Within r2SCAN meta-GGA, NiPt3B (R-3m) is found to have a net spin moment of 0.00 μB per atom.
Y5Sn3C (P63/mcm) was studied in r2SCAN meta-GGA, where its net spin moment equals 0.06 μB per atom.
Within r²SCAN+U, Fe$_3$Cr$_2$Sn(PO$_4$)$_6$ (P1) is found to have a net spin moment of 0.16 μB per atom.
Within r2SCAN meta-GGA, Ti$_2$Cr$_3$Si$_4$ (P2$_1$/c) is found to have a net spin moment of 0.00 μB per atom.